[r2SCAN+rVV10] freestanding (001)-oriented brookite (Pbca) TiO2 film 10 cation layers thick, bare slab, Miller indices for a 9.2 × 5.4 × 5.1 Å cell (remark: not checked against measurements; these methods wrongly put other TiO2 phases below rutile): energy relative to bulk rutile (P42/mnm) = 202.7 meV per cation, bulk energy difference ΔE (parent crystal minus P42/mnm rutile) = -15.8 meV per cation